Computed values

We ran DFT (r2SCAN) on PdAs2 (C2/c) and found that its gap slope with pressure is -0.4 meV/GPa, its theoretical gap slope with log volume is 0.03 eV, its theoretical least direct gap slope with log volume is -0.23 eV and its hydrostatic bulk modulus is 72.1 GPa. When Co(SO$_{4}$)F (P$\bar{1}$) is calculated with r2SCAN+U, the gap slope with pressure is 15.8 meV/GPa, the theoretical gap slope with log volume is -0.96 eV, the theoretical least direct gap slope with log volume is -0.96 eV, the log moment slope with log volume is -0.05 and the hydrostatic bulk modulus is 60.8 GPa. When the strontium hafnium vanadium oxide Sr$_{2}$HfVO$_{6}$ (C2/m) is calculated with r2SCAN+U, the gap slope with pressure is -5.6 meV/GPa, the theoretical gap slope with log volume is 0.96 eV, the log moment slope with log volume is 0.48 and the hydrostatic bulk modulus is 173 GPa. We ran r2SCAN+rVV10 on C$_{5}$H$_{14}$N$_{2}$O$_{7}$Se$_{2}$V (P2$_{1}$) and found that its gap slope with pressure is 20.4 meV/GPa, its theoretical gap slope with log volume is -0.46 eV, its theoretical least direct gap slope with log volume is -0.58 eV and its hydrostatic bulk modulus is 22.5 GPa. We ran r2SCAN+rVV10 on C$_{6}$H$_{8}$CaO$_{7}$ (C2/m) and found that its gap slope with pressure is -15.0 meV/GPa, its theoretical gap slope with log volume is 0.25 eV, its theoretical least direct gap slope with log volume is 0.25 eV and its hydrostatic bulk modulus is 16.9 GPa. When the calcium bismuth manganese oxide Ca$_{2}$BiMnO$_{6}$ (P2$_{1}$/m) is calculated with r2SCAN+U, the gap slope with pressure is -36.5 meV/GPa, the theoretical gap slope with log volume is 4.74 eV, the theoretical least direct gap slope with log volume is 4.18 eV, the log moment slope with log volume is 0.29 and the hydrostatic bulk modulus is 130 GPa. We ran r2SCAN+rVV10 on TcO$_{2}$F$_{3}$ (P$\bar{1}$) and found that its gap slope with pressure is -36.9 meV/GPa, its theoretical gap slope with log volume is 0.61 eV, its theoretical least direct gap slope with log volume is 0.62 eV and its hydrostatic bulk modulus is 16.5 GPa. When the cesium sodium thorium oxide Cs$_{2}$Na$_{2}$ThO$_{4}$ (C2/m) is calculated with DFT (r2SCAN), the gap slope with pressure is 125 meV/GPa, the theoretical gap slope with log volume is -4.79 eV, the theoretical least direct gap slope with log volume is -5.08 eV and the hydrostatic bulk modulus is 38.2 GPa. When the barium rhodium ruthenium oxide BaRhRuO$_{6}$ (P312) is calculated with DFT (r2SCAN), the gap slope with pressure is -9.8 meV/GPa, the theoretical gap slope with log volume is 0.84 eV, the theoretical least direct gap slope with log volume is 0.61 eV, the log moment slope with log volume is 0.64 and the hydrostatic bulk modulus is 85.7 GPa. We ran r2SCAN+U on SrMn$_{2}$(PO$_{4}$)$_{2}$ (P$\bar{1}$) and found that its gap slope with pressure is 9.4 meV/GPa, its theoretical gap slope with log volume is -0.78 eV, its theoretical least direct gap slope with log volume is -1.05 eV, its log moment slope with log volume is 0.06 and its hydrostatic bulk modulus is 83.5 GPa. When Ni$_{6}$OF$_{11}$ (Amm2) is calculated with r2SCAN+U, the gap slope with pressure is -32.1 meV/GPa, the theoretical gap slope with log volume is 3.95 eV, the log moment slope with log volume is 0.05 and the hydrostatic bulk modulus is 123 GPa. When Ba$_{2}$HfSe$_{3}$S (Immm) is calculated with r2SCAN+rVV10, the gap slope with pressure is -30.2 meV/GPa, the theoretical gap slope with log volume is 1.73 eV, the theoretical least direct gap slope with log volume is 2.77 eV and the hydrostatic bulk modulus is 57.2 GPa.